DFT results

formula, space group, functional, result
Re4Al11, #2, r²SCAN, Im ε_inter at ħω = 3 eV 17; Im ε_inter at ħω = 5 eV 19
CsKSiTeS2, #12, r2SCAN+rVV10, theoretical direct band gap 2.52 eV; theoretical band gap with SOC 2.26 eV